Simulation summary

At the rMS-RPBEl level, the (11-20) surface of TiPdGe in P-6m2, No. 187 (t_film = 6.4 Å) shows a work function Φ of 4.15 eV. According to N12, a neutral Sc-on-Bi antisite (ScBi) in a sheet of ScBiTe3 (cell size N_atoms = 35) has a computed widest DOS gap near the Fermi level EF of 1.297 eV and a computed HOMO-LUMO gap of 1.297 eV. At the HSE level, Zr2Sn in Pnma, No. 62 shows a density of states N(E) averaged over approximately EF ± 0.4 eV of 0.644 states/eV per atom. At the r2SCAN+D3(BJ) level, Sc3Pd2Zn3 in P-62m, No. 189 shows a formation energy of -0.61 eV atom⁻¹. At the LDA level, Lu2Zr2O7 in C2/m, No. 12 shows a computed energy band gap of 4.01 eV. At the r²SCAN level, Sn substituting for Sb (site 4 of 4) in HgGa4Sb4Se in Cm (1 in 12) shows an energy of substitution of 0.78 eV. According to TM, the (11-20) surface of AgAuPdSn in P3m1, No. 156 (t_film = 6.2 Å) has a density of states N(E) averaged over approximately EF ± 0.2 eV of 0.405 states/eV per atom. According to MACE-MPA-0 (machine-learned potential), a neutral Zn interstitial in SrZn3Ga in I4mm (25-atom cell, from the pure elements) has an energy of formation of 1.13 eV.